{"compound": "Zr4Nb4Bi3Sb", "space_group": "Amm2", "method": "r2SCAN meta-GGA", "remark": "doubtful: the cell and its end members may not have kept one structure", "mixing energy relative to ZrNbSb and ZrNbBi in the I4/mmm structure [meV/atom]": 4.833}